{"formula": "Si(110), with one H on each top Si atom", "case": "band of the Mo-Cl stretch of Cl bonded to Mo (mixed with the motion of the slab's own bonds; one mode per cell) at the reacting site after the step Si-H* + MoO2Cl2 → Si-MoO2Cl* + HCl, 1.3 nm² cell", "xc": "rev-vdW-DF2", "remark": "the product may have lower forms", "average length of the stretching bonds [Å]": 2.268}
{"formula": "amorphous SiO2 with 2.1 OSiMe3 and 2.1 OH per nm²", "case": "band of the antisymmetric Si-O stretch of O bonded to two Si (the highest in wavenumber of 3 such; one mode per cell), 1.5 nm² cell", "xc": "r²SCAN+rVV10", "remark": "one small patch, and a learned potential made the glass", "average length of the stretching bonds [Å]": 1.615, "k∥ (Cartesian, interatomic, along the bond) [eV/Å²]": 27.3}